Computed values

HSE predicts that ordered SrLaAgSe2.5S0.5 (C2/m, monoclinic) (remark: doubtful: it includes the strain energy of another functional's geometry) has a ΔE_mix vs. C2/m SrLaAgSe3 and C2/m SrLaAgS3 of 8.501 meV per atom.